DFT results

Sc2Nb2C3 (space group #12) by r2SCAN -> states at the Fermi level 0.46 per eV per atom
ZrMn6Sn4Ge2 (space group #191) by r2SCAN -> states at the Fermi level 0.80 per eV per atom
ZnIn2Ga2 (space group #127) by r2SCAN -> states at the Fermi level 0.40 per eV per atom
YFeRuB2 (space group I-4m2) by r2SCAN -> states at the Fermi level 0.48 per eV per atom